DFT results

Task: estimate the HSE06 result for Mg$_6$CaSr$_2$N$_6$ in P$\bar{3}$1m (remark: doubtful: it includes the strain energy of another functional's geometry).
Answer: energy of mixing ΔE$_{mix}$ (reference states: SrMg$_2$N$_2$ and CaMg$_2$N$_2$, both in space group P$\bar{3}$m1) 8.028 meV/atom